According to PET-OMat-S (machine-learned potential), a P atom occupying a Te lattice site (PTe) in potassium platinum telluride (K2PtTe2) [C2/m] (substituted fraction x = 1/14) has a substitution energy E_sub of 0.99 eV.
According to PBEsol, a Na atom occupying a Li lattice site (NaLi) in ferroelectric lithium tantalate (substituted fraction x = 1/8) has a substitution energy E_sub of 0.73 eV.
At the SevenNet-0 (machine-learned potential) level, a Mo atom occupying an Al lattice site (MoAl) in D03-ordered triiron aluminide (substituted fraction x = 1/8) shows a substitution energy E_sub of 1.02 eV.
According to PET-OMat-S+D3(BJ) (machine-learned potential), a Pt atom occupying a Si lattice site (PtSi) in zinc silicate-II (substituted fraction x = 1/4) has a substitution energy E_sub of 10.95 eV.
According to HSE06+D3(BJ), an As atom occupying a S lattice site (AsS) (site 1 of 4) in W3SnS4Se4 [Pm] (substituted fraction x = 1/8) has a substitution energy E_sub of 2.12 eV.
At the LDA level, a S atom occupying a C lattice site (SC) (site 2 of 2) in titanium molybdenum carbide (TiMoC) [R3m] (substituted fraction x = 1/8) (remark: doubtful: it includes the strain energy of another functional's geometry) shows a substitution energy E_sub of 0.29 eV.
At the rVV10 level, Bi substituting for Se in NbW3S6Se2 [Imm2] (1 in 4) shows a substitution energy E_sub of 2.09 eV.
According to PET-OMAD-S (machine-learned potential), a Zn atom occupying an Al lattice site (ZnAl) (site 1 of 3) in Y2Au3Al4Sn intermetallic [C222] (substituted fraction x = 1/12) has a substitution energy E_sub of 0.59 eV.